First-principles data

With rev-vdW-DF2, we obtain for breakdown of H2 already adsorbed on mixed hafnium/nitrogen-terminated HfN(100) into 2 adsorbed hydrogen atoms (remark: the program warned about an electronic state) a r‡(H–H), breaking bond of 1.17 Å, a magnitude of the TS imaginary frequency with the slab atoms held fixed of 1050 1/cm, a Bader charge on the adsorbate in the transition state (net) of -0.60 e and a ΔZPE‡ (forward) of -0.09 eV.